DFT results

## SnGeSeTe (R3m)
PBEsol results
E$_{form}$: -0.26 eV atom⁻¹

## VAu (R-3m)
RPA@PBEsol results
remark: doubtful: it includes the strain energy of another functional's geometry
E$_{form}$: 0.12 eV atom⁻¹

## FePtCuNi$_2$ (Pm, monoclinic), Pm ordering, 47% unlike pairs
MACE-MPA-0 (machine-learned potential) results
E$_{form}$: 0.02 eV atom⁻¹

## CsNa$_2$P (R3m, rhombohedral)
PBEsol results
E$_{form}$: -0.26 eV atom⁻¹

## Fe$_5$Pt$_4$Mn (P4/mmm, tetragonal)
PBEsol results
E$_{form}$: -0.08 eV atom⁻¹

## Sc$_3$Cu$_2$Cd (P4/mmm, tetragonal)
LDA results
E$_{form}$: -0.29 eV atom⁻¹

## C$_{10}$H$_{12}$N$_2$O$_8$Te$_2$ (P-1, triclinic)
rVV10 results
E$_{form}$: -0.31 eV atom⁻¹

## NaLiRaSnS4 (I-4)
PBEsol results
E$_{form}$: -1.22 eV atom⁻¹